* post-perovskite CaSnO3: LDA (VWN) (remark: doubtful: it includes the strain energy of another functional's geometry) total-energy difference E − E_R-3 10.20 meV per atom